monoclinic ZrO$_{2}$ (No. 14), zirconium-site copper, charge +2, spin 3/2, about C1 symmetry, nucleus: Cu with 4 O at 1.80 to 1.84 Å, part of the defect, 1.84 Å from the atom with the most spin
functional: PBEsol on HSE06 geometries
remark: not checked against measurements; a lower, rearranged state exists; the ground state is unsure
nuclear quadrupole coupling constant e²qQ/h of ⁶³Cu: 66.0 MHz

α-quartz SiO$_{2}$, copper in an interstitial position, charge +2, spin 1/2, about C1 symmetry, nucleus: Cu with 4 O at 1.89 to 2.26 Å, part of the defect and with the most spin
functional: r²SCAN on HSE06 geometries
remark: not checked against measurements
nuclear quadrupole coupling constant e²qQ/h of ⁶³Cu: -68.8 MHz

ZnO, copper–vacancy defect pair ($\mathrm{Cu_{Zn}}$–$\mathrm{Va_{Zn}}$), charge -1, spin 1, about Cs symmetry, nucleus: Cu with 4 O at 1.82 to 1.93 Å, part of the defect and with the most spin
functional: PBEsol on HSE06 geometries
remark: not checked against measurements; rough, as it's sensitive to the k-mesh
nuclear quadrupole coupling constant e²qQ/h of ⁶³Cu: 18.8 MHz

corundum (Al$_{2}$O$_{3}$), aluminum-site copper, charge 0, spin 1, about C3 symmetry, nucleus: Cu with 6 O at 1.93 to 2.00 Å, part of the defect and with the most spin
functional: hybrid DFT (HSE06)
remark: not checked against measurements
nuclear quadrupole coupling constant e²qQ/h of ⁶³Cu: -0.11 MHz

monoclinic HfO$_{2}$, copper in an interstitial position, charge 0, spin 1/2, about C1 symmetry, nucleus: Cu with 4 O at 1.95 to 2.37 Å and 4 Hf at 2.57 to 2.74 Å, part of the defect and with the most spin
functional: hybrid DFT (HSE06)
remark: not checked against measurements; this charge is never the stable one
nuclear quadrupole coupling constant e²qQ/h of ⁶³Cu: -43.4 MHz
quadrupolar asymmetry parameter η$_{Q}$: 0.23